Computed values

Crystal  Theory  Remark  Result
cubic RbI (110) deposited on β-Ag2MoO4 (110)  r²SCAN+rVV10  -  W_sep 0.676 J m-2; shortest distance across the interface 2.63 Å; interface dipole Δ -1.03 eV
Fm-3m BaF2(110) on Pnnm RuSb2(010), fit 2  r²SCAN+rVV10  -  W_sep 0.290 J m-2; shortest distance across the interface 2.15 Å; interface dipole Δ -1.76 eV
tetragonal ZrO2 (001) deposited on orthorhombic TcP3 (100)  r²SCAN+rVV10  -  W_sep 1.15 J m-2; shortest distance across the interface 1.63 Å; interface dipole Δ -0.820 eV
δ-NbN (100) deposited on tetragonal TiH2 (112), coincidence cell 2  r²SCAN+rVV10  -  W_sep 2.63 J m-2; shortest distance across the interface 2.01 Å; work function of NbN minus that of TiH2 -0.119 eV
Cr(110) on TiN(001) (rock salt structure)  r²SCAN+rVV10  -  W_sep 2.43 J m-2; adhesion work (no more than twice the surface energy of the metal) 2.43 J m-2; contact angle (CA) 103 deg; interfacial distance 2.22 Å
D03 LaMg3 (110) deposited on orthorhombic YF3 (010)  r²SCAN+rVV10  this method failed a lab check: work of separation  W_sep 0.565 J m-2
Fm-3m PbF2(110) on Pbam Ca2SnO4(010)  r²SCAN+rVV10  -  W_sep 1.74 J m-2; shortest distance across the interface 2.25 Å; interface dipole Δ 1.14 eV
cubic BaSe (100) deposited on cubic BaS (100), coincidence cell 2  r²SCAN+rVV10  -  W_sep 0.337 J m-2; shortest distance across the interface 3.66 Å; interface dipole Δ 0.123 eV
cubic NaBr (100) deposited on cubic CsCl (100)  r²SCAN+rVV10  -  W_sep 0.285 J m-2; shortest distance across the interface 2.65 Å; interface dipole Δ -0.269 eV
orthorhombic SnS (100) deposited on SnSe (100) (Pnma), coincidence cell 2  r²SCAN+rVV10  -  W_sep 0.361 J m-2; shortest distance across the interface 3.37 Å; interface dipole Δ -0.0738 eV
F-43m GaP(110) on I-42d CaGeN2(110), fit 2  r²SCAN+rVV10  -  W_sep 1.19 J m-2; shortest distance across the interface 1.90 Å; interface dipole Δ 1.52 eV
P42/mnm RuO2(110) on P6422 TaSi2(0001), fit 2  r²SCAN+rVV10  -  W_sep 3.22 J m-2; shortest distance across the interface 1.70 Å; work function of RuO2 minus that of TaSi2 1.20 eV